Computed values

compound  space group  functional  bulk modulus [GPa]
ScNb2Si2  P4/mbm  r2SCAN  165
orthorhombic Ir₂Zr₃Ho  Pmc2₁  r2SCAN  125
tetragonal Sn₁₆Zn₈Cd₇TaSb₃₂  P4̄  r2SCAN+rVV10  46
tetragonal ZnMg₃Te₄  I4̄2m  r2SCAN  40
CrNi15Sb4  P4/mmm  r2SCAN  188
monoclinic Sn₃AgBa₃  C2/m  r2SCAN+rVV10  29
AgPtAsS2  Cmc21  r2SCAN+rVV10  107
CaSiF6  Fm-3m  r2SCAN  70
trirutile Ta₂CoO₆  -  r2SCAN+U  207
hexagonal InPtLu  P6̄2m  r2SCAN  118
monoclinic PdNi₃Ge₄  P2₁/m  r2SCAN  146
monoclinic Y₆C₂N  C2/m  LDA  73